First-principles data

- monoclinic AgCd₂InS₄ (No. 8): DFT-HSE06 computed least direct gap 1.26 eV, density 4.74 g/cm³, energy above competing phases 24 meV/atom
- monoclinic In₂ZrSe₃ (No. 11): DFT-HSE06 computed band gap 0.4 eV
- Pb3TiO6 (C2/m): r2SCAN+rVV10 shear modulus 55 GPa, Young's modulus 147 GPa
- CdGeO3 (C2/c): DFT-r2SCAN bulk modulus 108 GPa
- Sr2YNbO6 (P21/c): DFT-r2SCAN density 5.34 g/cm³, energy above competing phases -34 meV/atom, cohesive energy 6.49 eV/atom
- As4S3 (Pnma): HSE06+D3 net magnetic moment 0.0 μB per atom
- Ti5CN4 (R-3m), (10-110) surface: DFT-r2SCAN adsorption energy of whole H2O in r2SCAN -0.61 eV
- hexagonal MnRu₃ (No. 194), (0001) facet: DFT-r2SCAN work function 4.8 eV